Within DFT-PBEsol, a neutral gold-site vacancy (next to 1 Co, 1 Cu and 6 Sn) in CoAu2Cu3Sn6 in P3m1 (relative to the pure elements, supercell of 36 atoms) is found to have a formation energy of 1.19 eV.

A neutral gold-on-cesium antisite in CsAuTe in Pmma (relative to the pure elements, supercell of 24 atoms) was studied in DFT-HSE06, where its formation energy equals 2.28 eV.